When Ge substituting for Ga (site 3 of 3) in Sr2Ga3 in C2/c (1 in 18) is calculated with MACE-MPA-0 (machine-learned potential), the substitution energy E_sub is -0.45 eV. We ran DFT-PBEsol on a neutral missing Pb atom (site 1 of 4) in Pb7Se6Te in R-3m, No. 166 (42-atom cell, chemical potentials of the pure elements) and found that its formation energy is 2.08 eV. We ran hybrid DFT (HSE06) on Li2SiS3 in Cc, No. 9 and found that its calculated Eg is 4.35 eV. We ran hybrid DFT (HSE06) on the (100) facet of NiPd2 in I4/mmm, No. 139 (5.4 Å thick film) and found that its net magnetic moment μ is 0.55 μ_B/atom. When PdYAs2 in C2/m, No. 12 is calculated with hybrid DFT (HSE06), the electronic density of states near the Fermi level (within about 0.4 eV) is 0.468 states/eV per atom. When In3Pt2Ca3 in P-62m, No. 189 is calculated with DFT-PBEsol, the electronic density of states near the Fermi level (within about 0.2 eV) is 0.557 states/eV per atom, the Hill-averaged shear modulus GH is 23.24 GPa, the E_Hill is 61.00 GPa, the elastic modulus C11 is 95.51 GPa, the elastic modulus C12 is 52.62 GPa and the elastic modulus C13 is 43.45 GPa. When Ti5Si3O in P6_3/mcm, No. 193 is calculated with MS-B86bl (remark: doubtful: it includes the strain energy of another functional's geometry), the formation energy is -1.20 eV atom⁻¹. When a (100) film of LaAu2ZnAl (about 8 Å thick, with Ge for the outermost Al) is calculated with hybrid DFT (HSE06), the calculated Eg is 0.00 eV. When Pt5Ti in Cmmm, No. 65 is calculated with DFT-PBEsol, the lowest optical phonon frequency at Γ (imaginary shown as negative) is 97.12 cm-1. When Ag-site Au (next to 1 Ag, 1 In and 7 La) in InAg3La3 in P-1, No. 2 (1 out of 12) is calculated with DFT-PBEsol, the electronic density of states near the Fermi level (within about 0.4 eV) is 1.077 states/eV per atom. When PbZrSr2O6 in P2_1/c, No. 14 is calculated with DFT (r2SCAN), the lattice constant a is 5.828 Å, the b-axis lattice constant is 5.910 Å and the cell length c is 10.12 Å. When Rh2CeGe2 in I4/mmm, No. 139 is calculated with DFT-PBEsol, the atomic volume is 17.5 Å^3/atom. We ran r²SCAN+D3(BJ) on ReMg15C24 in Cm, No. 8 and found that its maximum local spin moment is 0.368 μ_B. We ran WC on OsK2RbO4 in I-4m2, No. 119 and found that its maximum local spin moment is 0.578 μ_B. When CoCd3O4 in Pm-3m, No. 221 is calculated with WC (remark: not the ground state), the calculated Eg is 0.00 eV. We ran DFT-PBEsol on a neutral Sn-on-Te antisite in HfSnS2Te2 in Imma (24-atom cell, from the pure elements) and found that its formation energy is 0.67 eV.